DFT results

Within DFT-r2SCAN, monoclinic Cu3LiO4 (space group P2/m, #10) is found to have a V/N of 10.2 Å^3/atom.

The (100) surface of Ca2YGa3HfSi2O14 (space group C2) (against: SiC) was studied in HSE06, as a correction to r²SCAN, where its ionisation potential at the HSE06 level equals 8.11 eV and its EA (HSE06) equals 2.29 eV.